DFT results

Crystal, Symmetry, Method, Bulk modulus K [GPa]
CdZnTe2, P3m1, PET-OMat-S (machine-learned potential), 37